DFT results

r2SCAN+U run on Sm2CoMnO6 in #14 finished: average volume of samarium atoms by Bader partitioning = 14.5 Å³, average volume of cobalt atoms by Bader partitioning = 8.4 Å³, average volume of manganese atoms by Bader partitioning = 6.6 Å³, average volume of oxygen atoms by Bader partitioning = 11.6 Å³
r2SCAN+rVV10 run on K4(O2)Br3 in #15 finished: average volume of potassium atoms by Bader partitioning = 21.4 Å³, average volume of oxygen atoms by Bader partitioning = 16.8 Å³, average volume of bromine atoms by Bader partitioning = 45.8 Å³
r2SCAN run on Ba2Pd2Sn in C2/c finished: average volume of barium atoms by Bader partitioning = 27.6 Å³, average volume of palladium atoms by Bader partitioning = 26.6 Å³, average volume of tin atoms by Bader partitioning = 31.8 Å³
r2SCAN run on Ba3ScZn4 in #123 finished: average volume of barium atoms by Bader partitioning = 29.8 Å³, average volume of scandium atoms by Bader partitioning = 14.7 Å³, average volume of zinc atoms by Bader partitioning = 31.8 Å³
r2SCAN run on MgPtAuZn in #216 finished: average volume of magnesium atoms by Bader partitioning = 5.1 Å³, average volume of platinum atoms by Bader partitioning = 23.4 Å³, average volume of gold atoms by Bader partitioning = 22.2 Å³, average volume of zinc atoms by Bader partitioning = 11.5 Å³
r2SCAN run on C14 TmOs2 finished: average volume of thulium atoms by Bader partitioning = 13.7 Å³, average volume of osmium atoms by Bader partitioning = 19.3 Å³
r2SCAN run on MnAu2Zn3 in #65 finished: average volume of manganese atoms by Bader partitioning = 11.9 Å³, average volume of gold atoms by Bader partitioning = 20.5 Å³, average volume of zinc atoms by Bader partitioning = 12.7 Å³
r2SCAN run on Hf5Sn3S in P63/mcm finished: average volume of hafnium atoms by Bader partitioning = 16.2 Å³, average volume of tin atoms by Bader partitioning = 27.6 Å³, average volume of sulfur atoms by Bader partitioning = 19.1 Å³
r2SCAN run on Sc3CBi in #65 finished: average volume of scandium atoms by Bader partitioning = 12.9 Å³, average volume of carbon atoms by Bader partitioning = 18.3 Å³, average volume of bismuth atoms by Bader partitioning = 40.5 Å³
r2SCAN run on CaYPd2 in #225 finished: average volume of calcium atoms by Bader partitioning = 13.0 Å³, average volume of yttrium atoms by Bader partitioning = 15.9 Å³, average volume of palladium atoms by Bader partitioning = 28.1 Å³
r2SCAN+U run on magnetoplumbite-type lanthanum hexaferrite finished: average volume of lanthanum atoms by Bader partitioning = 18.8 Å³, average volume of iron atoms by Bader partitioning = 8.0 Å³, average volume of oxygen atoms by Bader partitioning = 12.1 Å³
r2SCAN run on C11b TaNi2 finished: average volume of tantalum atoms by Bader partitioning = 13.1 Å³, average volume of nickel atoms by Bader partitioning = 12.8 Å³
r2SCAN run on AgIn in #12 finished: average volume of silver atoms by Bader partitioning = 20.1 Å³, average volume of indium atoms by Bader partitioning = 21.6 Å³
r2SCAN+rVV10 run on Y8Pt3Te4S in #166 finished: average volume of yttrium atoms by Bader partitioning = 16.0 Å³, average volume of platinum atoms by Bader partitioning = 35.5 Å³, average volume of tellurium atoms by Bader partitioning = 40.1 Å³, average volume of sulfur atoms by Bader partitioning = 29.4 Å³
r2SCAN+U run on KMn2O(HPO4)(PO4) in #11 finished: average volume of potassium atoms by Bader partitioning = 18.6 Å³, average volume of manganese atoms by Bader partitioning = 8.1 Å³, average volume of hydrogen atoms by Bader partitioning = 1.6 Å³, average volume of phosphorus atoms by Bader partitioning = 2.8 Å³, average volume of oxygen atoms by Bader partitioning = 15.2 Å³
r2SCAN run on Nd2Zn17 in #166 finished: average volume of neodymium atoms by Bader partitioning = 20.4 Å³, average volume of zinc atoms by Bader partitioning = 15.3 Å³